DFT results

Within r2SCAN+U, trigonal BaNiTeO6 (space group P312) (temperature: 300 K) is found to have a median group speed of heat-carrying modes in the direction of best heat conduction of 2.0 km/s and a median relaxation time of heat-carrying phonons along the highest-κ direction of 11 ps.
trigonal TiP2O6F2 (space group P-3) (temperature: 300 K) was studied in r2SCAN+rVV10, where its median group speed of heat-carrying modes in the direction of best heat conduction equals 2.7 km/s and its median relaxation time of heat-carrying phonons along the highest-κ direction equals 4.0 ps.
AsSBr (space group P21/c) (at 300 K) was studied in r2SCAN+rVV10, where its median group velocity of heat-carrying phonons along the direction of lowest thermal conductivity equals 0.87 km/s and its median phonon scattering time for heat-carrying modes in the direction of poorest heat conduction equals 8.5 ps.
CsPt2Se3 (space group R-3m) (at 600 K) was studied in r2SCAN+rVV10, where its median group speed of heat-carrying modes in the direction of best heat conduction equals 1.2 km/s and its median relaxation time of heat-carrying phonons along the highest-κ direction equals 6.4 ps.
monoclinic Mn2CrSe6 (space group C2/m) (temperature: 300 K) was studied in r2SCAN+rVV10, where its median group speed of heat-carrying modes in the direction of best heat conduction equals 1.9 km/s and its median relaxation time of heat-carrying phonons along the highest-κ direction equals 20 ps.
trigonal LiCrS2 (space group P-3m1) (temperature: 300 K) was studied in r²SCAN, where its median group speed of heat-carrying modes in the direction of best heat conduction equals 3.0 km/s and its median relaxation time of heat-carrying phonons along the highest-κ direction equals 6.6 ps.
tetragonal CeZnSbO (space group P4/nmm) (temperature: 300 K) was studied in r²SCAN, where its median group velocity of heat-carrying phonons along the direction of lowest thermal conductivity equals 1.4 km/s and its median phonon scattering time for heat-carrying modes in the direction of poorest heat conduction equals 17 ps.
monoclinic Nb2PdSe2S4 (space group C2/m) (temperature: 600 K) was studied in r2SCAN+rVV10, where its median group velocity of heat-carrying phonons along the direction of lowest thermal conductivity equals 1.3 km/s and its median phonon scattering time for heat-carrying modes in the direction of poorest heat conduction equals 36 ps.
orthorhombic La2TiO5 (temperature: 300 K) was studied in r²SCAN, where its median group speed of heat-carrying modes in the direction of best heat conduction equals 2.3 km/s and its median relaxation time of heat-carrying phonons along the highest-κ direction equals 4.2 ps.
Ba2Ca2BiPO (space group I4mm) (at 600 K) was studied in r2SCAN+rVV10, where its median group speed of heat-carrying modes in the direction of best heat conduction equals 1.8 km/s and its median relaxation time of heat-carrying phonons along the highest-κ direction equals 5.8 ps.
orthorhombic HoPS (space group Pnma) (temperature: 600 K) was studied in r²SCAN, where its median group speed of heat-carrying modes in the direction of best heat conduction equals 1.8 km/s and its median relaxation time of heat-carrying phonons along the highest-κ direction equals 5.5 ps.
tetragonal LaMnSbO (space group P4/nmm) (temperature: 300 K) was studied in r²SCAN, where its median group speed of heat-carrying modes in the direction of best heat conduction equals 1.5 km/s and its median relaxation time of heat-carrying phonons along the highest-κ direction equals 13 ps.
orthorhombic ScWO4 (space group Cmmm) (temperature: 600 K) was studied in r2SCAN+U, where its median group speed of heat-carrying modes in the direction of best heat conduction equals 3.3 km/s and its median relaxation time of heat-carrying phonons along the highest-κ direction equals 3.0 ps.
perite PbBiO2Cl (temperature: 300 K) was studied in r²SCAN, where its median group velocity of heat-carrying phonons along the direction of lowest thermal conductivity equals 1.1 km/s and its median phonon scattering time for heat-carrying modes in the direction of poorest heat conduction equals 13 ps.
orthorhombic SrCu2O3 (space group Cmmm) (temperature: 600 K) was studied in r²SCAN, where its median group velocity of heat-carrying phonons along the direction of lowest thermal conductivity equals 1.9 km/s and its median phonon scattering time for heat-carrying modes in the direction of poorest heat conduction equals 3.0 ps.
monoclinic Zn2HfO4 (space group C2/m) (temperature: 300 K) was studied in r²SCAN, where its median group velocity of heat-carrying phonons along the direction of lowest thermal conductivity equals 1.7 km/s and its median phonon scattering time for heat-carrying modes in the direction of poorest heat conduction equals 24 ps.